First-principles data

BiScO3 (space group R3c), (10-10) surface | r2SCAN | surface energy 1.0 J/m2
tetragonal Pt₅GaP(113) (space group #123) | r2SCAN | surface energy 1.5 J/m2